Calculated properties

We ran RPBE + dilute-defect thermodynamics on Al6Re in No. 63 (0.2 at.% excess Al) (remark: the same calculation in r2SCAN missed its lab check on diffusion in compounds; a lower path may exist; may depend on the cell's size) and found that its effective activation energy for divacancy-mediated diffusion along the b axis at 300 °C (formation + migration) is 4.30 eV.